DFT results

At the DFT-r2SCAN level, monoclinic Cu2VI5 (copper vanadium iodide) (Pm, #6) shows a density ρ of 5.27 g/cm3, an energy relative to competing phases of 22 meV per atom, an E_coh of 2.79 eV atom⁻¹ and a total DOS at the Fermi energy of 0.66 per eV per atom.
According to r²SCAN+rVV10, monoclinic CoSiTe (P2_1/c, #14) has a density ρ of 7.05 g/cm3, an energy relative to competing phases of 158 meV per atom and an E_coh of 4.28 eV atom⁻¹.
At the DFT-r2SCAN level, Sr6Mn2TiGe3O18 (P3m1) shows a density ρ of 5.92 g/cm3, an energy relative to competing phases of 46 meV per atom and an E_coh of 5.49 eV atom⁻¹.
At the DFT-r2SCAN level, orthorhombic La3SbN (Cmcm, #63) shows a density ρ of 6.74 g/cm3, an E_coh of 5.05 eV atom⁻¹ and a total DOS at the Fermi energy of 0.467 per eV per atom.
At the r²SCAN+rVV10 level, CsW3Te3 (P63/m) shows a density ρ of 8.63 g/cm3, an energy relative to competing phases of -17 meV per atom and an E_coh of 5.19 eV atom⁻¹.
According to r²SCAN+rVV10, tetragonal Ba5Hg3O (barium mercury oxide) (I4/mcm, #140) has a density ρ of 6.51 g/cm3, an energy relative to competing phases of 45 meV per atom, an E_coh of 2.80 eV atom⁻¹ and a total DOS at the Fermi energy of 0.56 per eV per atom.
According to DFT-r2SCAN, AgBi2Te4 (C2/m) has a density ρ of 7.49 g/cm3, an energy relative to competing phases of 59 meV per atom, an E_coh of 2.52 eV atom⁻¹ and a total DOS at the Fermi energy of 0.54 per eV per atom.
According to DFT-r2SCAN, trigonal Ba-Pd-Cu compound Ba6PdCu (P-31c, #163) has a density ρ of 4.00 g/cm3, an energy relative to competing phases of 36 meV per atom, an E_coh of 2.68 eV atom⁻¹ and a total DOS at the Fermi energy of 0.77 per eV per atom.
According to DFT-r2SCAN, BaTa2O6 (Fm-3m) has a density ρ of 7.79 g/cm3 and an E_coh of 7.10 eV atom⁻¹. Measurements on BaTa2O6 (hexagonal, P6/mmm) find a density of 7.65 g/cm³ (experimental density).
At the DFT-r2SCAN level, Na2Li2Sr2CaSi2N6 (P1) shows a density ρ of 3.40 g/cm3, an energy relative to competing phases of 63 meV per atom and an E_coh of 4.21 eV atom⁻¹.
At the r²SCAN0 level, triclinic Sr3Y8CuF32 (strontium yttrium copper fluoride) (P1, #1) shows a density ρ of 4.78 g/cm3 and an energy relative to competing phases of 56 meV per atom.
According to DFT-HSE06, triclinic Pb15RhS32 (lead rhodium sulfide) (P1, #1) has a density ρ of 6.13 g/cm3 and an energy relative to competing phases of 86 meV per atom.